{"compound": "C_Si near the 4H-SiC(11-20)/SiO₂ interface", "system": "at a depth of 2.1 Å in amorphous SiO₂ from interface 2, 4-fold coordinated by O", "method": "HSE06 hybrid DFT", "remark": "one site in one model", "net spin magnetic moment in charge state +2 [Bohr magnetons]": 0.00, "nearest-neighbour distance of the C atom (C–O), q = +2 [Å]": 1.270, "q_IAO(C), charge state +2 [e]": 0.83}